Calculations on Cs₂V₅O₁₃ [I4mm, no. 107] with HSE06 yield a high-frequency dielectric constant ε∞ of 3.28, a refractive index n of 1.81, a birefringence Δn of 0.145, an electronic zero-frequency reflectivity R(0) of 0.083 and an electronic dipole polarizability of 36.9 Å³ per formula unit.